We ran optB88-vdW//rev-vdW-DF2 on HCOO adsorbed on Ir(100) (slab area 1.19 × 10⁻¹⁴ cm² per cell) (remark: at best metastable in rev-vdW-DF2; a forced packing, past saturation) and found that its integral formation energy per adsorbate at 11.8 nm⁻² coverage, vs. H2O(g), CH4(g) and H2(g) is 2.24 eV.
When an adlayer of atomic O on Al/Cu-terminated θ-CuAl2(101) (1.41 nm² cell) is calculated with optB88-vdW//rev-vdW-DF2 (remark: not checked against measurements; the surface itself rearranges; the thin slab's top layer has slid), the mean energy of formation per adsorbate from O2(g) at 12.8 per nm² is -4.48 eV.
When an adlayer of OH on aluminum-terminated ZrAl3(110) with the D0₂₃ structure (slab area 1.47 × 10⁻¹⁴ cm² per cell) is calculated with rev-vdW-DF2 (remark: not checked against measurements; the surface itself rearranges; at best metastable in rev-vdW-DF2; may be far too high, as forms that rebuild the surface were set aside), the average formation energy per adsorbed species at 19.0 per square nanometre, relative to H2O and H2 in the gas phase is -1.27 eV.
We ran RPBE//rev-vdW-DF2 on an adlayer of Cp on Al-terminated NiAl(100) (slab area 1.49 × 10⁻¹⁴ cm² per cell) (remark: not checked against measurements) and found that its average formation energy per adsorbed species at 4.7 per square nanometre, relative to CH4 and H2 in the gas phase is 6.66 eV.
We ran r2SCAN+rVV10//rev-vdW-DF2 on an adlayer of EtCp on Al-terminated Ni2Al3(10-11) (slab area 1.93 × 10⁻¹⁴ cm² per cell) (remark: not checked against measurements) and found that its average formation energy per adsorbed species at 4.1 per square nanometre, relative to CH4 and H2 in the gas phase is 7.10 eV.
When layer of N adatoms on the (0001) surface of Ti5Si3 with mixed Si-Ti termination (slab area 1.44 × 10⁻¹⁴ cm² per cell) is calculated with rev-vdW-DF2 (remark: not checked against measurements; the surface itself rearranges; may be far too high, as forms that rebuild the surface were set aside), the mean energy of formation per adsorbate from N2(g) at 16.7 per nm² is -1.56 eV.
When an adlayer of CuCp on Al/Cu-terminated η2-CuAl(001) (axes b < c < a) (slab area 1.48 × 10⁻¹⁴ cm² per cell) is calculated with r2SCAN+rVV10//rev-vdW-DF2 (remark: not checked against measurements), the mean energy of formation per adsorbate from Cu(s), CH4(g) and H2(g) at 0.7 per nm² is 5.90 eV, the mean energy of formation per adsorbate from Cu(s), CH4(g) and H2(g) at 1.4 per nm² is 5.97 eV, the mean energy of formation per adsorbate from Cu(s), CH4(g) and H2(g) at 2.0 per nm² is 5.91 eV, the mean energy of formation per adsorbate from Cu(s), CH4(g) and H2(g) at 2.7 per nm² is 5.98 eV, the mean energy of formation per adsorbate from Cu(s), CH4(g) and H2(g) at 3.4 per nm² is 6.09 eV and the mean energy of formation per adsorbate from Cu(s), CH4(g) and H2(g) at 4.1 per nm² is 6.23 eV.
When Rh(100) with an adlayer of N atoms (slab area 1.16 × 10⁻¹⁴ cm² per cell) is calculated with RPBE//rev-vdW-DF2, the mean energy of formation per adsorbate from N2(g) at 0.9 per nm² is -0.13 eV, the mean energy of formation per adsorbate from N2(g) at 3.4 per nm² is -0.12 eV, the mean energy of formation per adsorbate from N2(g) at 5.2 per nm² is -0.08 eV, the mean energy of formation per adsorbate from N2(g) at 6.9 per nm² is -0.08 eV and the mean energy of formation per adsorbate from N2(g) at 7.7 per nm² is 0.07 eV.